DFT results

| Compound | Space group | System | Method | Remark | Result |
|---|---|---|---|---|---|
| Mo2S2SeTe | P3m1, trigonal | Sb replacing Mo (site 4 of 4), substituted fraction x = 1/12 | DFT (LDA) | - | computed energy of the lowest unoccupied state relative to the highest occupied state 0.000 eV |
| 2H-WSe2 | - | Bi replacing Se, substituted fraction x = 1/16 | PBE+D3(BJ) | - | a 3.284 Å; cell length c 13.04 Å; average of the 3 shortest interatomic distances from the doping site 2.868 Å; relative change in volume per atom 2.129 % |
| MgCd3S2Se2 | Cm, monoclinic | - | DFT (PBEsol) | - | lowest optical-branch frequency at the BZ center (negative for an imaginary mode) 37.61 1/cm |
| InGaS3 | Cc, monoclinic | - | DFT (PBE) | doubtful: it includes the strain energy of another functional's geometry | formation energy per atom -0.58 eV per atom |
| VSn4S10 | C2/m, monoclinic | - | PBE+D3(BJ) | - | volume 21.5 Å³ per atom |
| Ga6P5As | Pmm2 | neutral As-on-P antisite (site 2 of 3), 24-atom cell, from the pure elements | DFT (PBE) | - | defect formation enthalpy ΔHf 0.21 eV |
| GeSb2Se4(11-20) slab | R-3m, rhombohedral | t_film = 5.8 Å | DFT (PBEsol) | doubtful | D(E) averaged from about 0.2 eV below to about 0.2 eV above EF 0.442 states/eV per atom |
| Al3BN4 | - | sheet | HSE06@PBE | - | electron affinity χ 2.10 eV |
| SnMgTiTe4 | R3m, rhombohedral | - | DFT (LDA) | - | D(E) averaged from about 0.2 eV below to about 0.2 eV above EF 0.537 states/eV per atom; spin polarization P close to the Fermi level 51.44 %; maximum site-projected spin moment 0.403 μB |
| cubic CuSe2 | - | S replacing Se, dopant: S, 12.5% | WC | - | D(E) averaged from about 0.4 eV below to about 0.4 eV above EF 0.561 states/eV per atom |
| TiSi(010) slab | Cmmm, orthorhombic | t_film = 10.3 Å | DFT (PBE) | - | WF 3.66 eV |
| In2GaAlSb4 | P3m1 | - | DFT (PBEsol) | - | volume 31.7 Å³ per atom |
| Ge3C | P3m1, trigonal | - | PET-MAD-S 1.6 (machine-learned potential) | - | formation energy per atom 0.56 eV per atom |
| LiAgMgC2O6 | P1, triclinic | - | r²SCAN+rVV10 | doubtful: it includes the strain energy of another functional's geometry | enthalpy of mixing ΔH_mix from the R-3 end members Ag2MgC2O6 and Li2MgC2O6 27.64 meV atom⁻¹ |
| ordered CdS0.5Se0.5 | R-3m, rhombohedral | neutral S on the Se site, 28-atom host supercell, chemical potentials taken from the elemental phases | PET-OMat-S (machine-learned potential) | - | defect formation enthalpy ΔHf -0.07 eV |
| TiVP4O14 | P1, triclinic | - | PBE+U | - | computed band gap Eg 1.78 eV |